DFT results

optB86b-vdW run on RbMg4Sb3 (space group P4/mmm) finished: effective mass of electrons = 0.37 m_0
DFT-PBEsol run on tetragonal HfRu2B2 (space group I4/mmm), P = 12 GPa finished: N(E) within ~0.2 eV of EF = 0.590 states/eV per atom